DFT results

* cuprite (Cu2O), missing copper atom (VCu), growth conditions giving the lowest defect formation energy: r²SCAN with HSE06 band edges E_form (E_F at midgap) 0.52 eV
* ordered In0.25Al0.75N [#8], nitrogen on the aluminum site (NAl), Wyckoff site 2a, x = 0.5, y = 0, z = 0.5: r²SCAN with HSE06 band edges (remark: further charges may be stable) ZPL position for electron capture by a center of charge +1 1.77 eV, relaxation energy for electron capture in charge state +1 0.71 eV, mean energy of the phonons coupled to electron capture by a center of charge +1 60 meV, lower limit of the Huang-Rhys parameter for electron capture at q = +1 11.8, classical electron capture barrier for charge state +1 0.40 eV, emission peak energy for radiative electron capture in charge state +1 1.06 eV
* TeSe [P1], O on Se's site, site 1a at 0.5 0.22 0.17, in the growth that favours it most: r²SCAN+rVV10 with HSE06 band edges (remark: further charges may be stable) E_form (E_F at midgap) 1.22 eV
* Sr14Al8Ge3 [R-3], (01-12) surface, ending in half a plane of Sr over Al: r²SCAN surface energy averaged over both terminations 0.59 J m-2, mean surface stress (f_xx + f_yy)/2 (tension positive) 0.6 N/m
* Mg4Bi2O9 [#165], missing oxygen atom (VO), Wyckoff position 12g (0.03, 0.37, 0.92): DD-RSH-CAM (remark: further charges may be stable) (+2/+1) thermodynamic transition level above the valence band edge 1.83 eV, (+2/+1) thermodynamic transition level below the conduction band edge 2.17 eV, (+1/0) thermodynamic transition level above the valence band edge 2.38 eV, (+1/0) thermodynamic transition level below the conduction band edge 1.62 eV
* quartz-type BAsO4: r²SCAN with HSE06 band edges (remark: only lower bounds) Fermi-level limit for hole doping measured upward from the top of the valence band 1.66 eV
* MgCu2SiSeS3 [#8], aluminum atom occupying a magnesium lattice site (AlMg): r²SCAN with HSE06 band edges full width at half maximum of the emission band at room temperature for hole capture at charge 0 0.35 eV
* In3Zr(101) [#139], half a layer of In termination above In, In and Zr: r²SCAN directionally averaged tensile surface stress 2.3 N/m
* ordered Mg0.75Hg0.25S(010) [#31], MgHgS2 termination above Mg2S2, from the bulk band edges: HSE electron affinity χ 3.87 eV
* Heusler MgNi2In [Fm-3m], (111) surface, ending in Ni over In: r²SCAN workfunction 4.50 eV
* BaZnCO3F2 [#176], missing oxygen atom (VO): HSE (remark: further charges may be stable) (+2/0) thermodynamic transition level above the valence band edge 2.86 eV, (+2/0) thermodynamic transition level below the conduction band edge 4.29 eV, (0/-1) thermodynamic transition level above the valence band edge 6.24 eV, (0/-1) thermodynamic transition level below the conduction band edge 0.91 eV, (-1/-2) thermodynamic transition level above the valence band edge 6.80 eV, (-1/-2) thermodynamic transition level below the conduction band edge 0.35 eV
* V3Zr3C [#227], dilute Si solute: r²SCAN (remark: it replaces V; with a chemical potential of 0.0 eV for the replaced atom) enthalpy of solution from the pure element -2.26 eV